First-principles data

A sheet of PbSnO2 was studied in WC, where its ionization potential equals 4.4 eV.
A sheet of WS2 was studied in DFT-PBE, where its ionization potential equals 5.7 eV.
Within DFT (LDA), a freestanding sheet of Bi₄S₃Te₃ (uniaxially strained in-plane by +2%, normal to a shortest lattice vector) (remark: doubtful) is found to have an ionization potential of 5.6 eV.
A freestanding sheet of GeSb₂STe₃ was studied in DFT-PBEsol (remark: doubtful), where its ionization potential equals 4.4 eV.
Within DFT-HSE06, a freestanding sheet of W₂S₃Se (uniaxial strain of +1% parallel to the shortest primitive vector) (remark: doubtful) is found to have an ionization potential of 5.8 eV.
Within DFT-HSE06, a sheet of Bi2Se3 (+2% biaxial strain in its plane) is found to have an ionization potential of 6.5 eV.
A freestanding sheet of Mo₂S₂SeTe was studied in DFT-HSE06 (remark: doubtful), where its ionization potential equals 5.2 eV.
Within DFT-PBE, a freestanding sheet of WMoSe₄ is found to have an ionization potential of 5.2 eV.
Within HSE03, a sheet of InGaS2 (on the lattice of InGaSe2) (remark: doubtful) is found to have an ionization potential of 6.6 eV.
A freestanding sheet of bismuth sulfide was studied in WC, where its ionization potential equals 6.4 eV.
A sheet of In2SeS (+1% biaxial strain in its plane) was studied in DFT-PBEsol (remark: doubtful), where its ionization potential equals 6.2 eV.
A freestanding sheet of BaSb₂Te₄ was studied in DFT-PBEsol, where its ionization potential equals 5.4 eV.
A freestanding sheet of gallium selenide (same cell size and shape as GaTe) was studied in HSE03, where its ionization potential equals 6.1 eV.
A sheet of HfSn2S4Se2 (+2.4% biaxial strain in its plane) was studied in WC (remark: doubtful), where its ionization potential equals 6.6 eV.
A freestanding sheet of Cd₂SeS was studied in rev-vdW-DF2, where its ionization potential equals 5.2 eV.
Within DFT-HSE06, a sheet of CoCl2 is found to have an ionization potential of 7.8 eV.
Within DFT-PBE, a sheet of Bi3SbTe6 is found to have an ionization potential of 5.2 eV.
Within HSE06@PBE, a freestanding sheet of CdHgBr₄ (uniaxially strained in-plane by +3.2%, normal to a shortest lattice vector, remaining dimensions unchanged) is found to have an ionization potential of 7.9 eV.
A sheet of WMoS4 (+2% uniaxial strain along a shortest lattice vector) was studied in revPBE, where its ionization potential equals 5.8 eV.
A freestanding sheet of LiGaSSe was studied in BLYP (remark: doubtful), where its ionization potential equals 5.5 eV.
A freestanding sheet of arsenic triselenide (+2.4% uniaxial strain along the shortest lattice vector, other dimensions fixed) was studied in HSE06+D3(BJ), where its ionization potential equals 5.5 eV.
A freestanding sheet of In₄TeS₃ was studied in DFT-PBE (remark: doubtful), where its ionization potential equals 5.6 eV.
A freestanding sheet of Al₂BN₃ (-2% in-plane biaxial strain) was studied in HSE06@PBE, where its ionization potential equals 6.2 eV.
Within HSE06@PBE, a freestanding sheet of platinum ditelluride (+1% in-plane biaxial strain) is found to have an ionization potential of 5.0 eV.